Simulation summary

| crystal | space group | method | remark | specific surface energy [J/m2] |
|---|---|---|---|---|
| (011) CaGa₂S₄ surface | Fddd | r²SCAN | - | 0.5 |
| (101) Y₂GaAs surface | Cmcm | r²SCAN | - | 1.0 |
| (130) CsAlTiO₄ surface | Imm2 | r²SCAN | may be polar | 1.0 |
| (041) HfTe₅ surface | Cmcm | r²SCAN+rVV10 | - | 0.2 |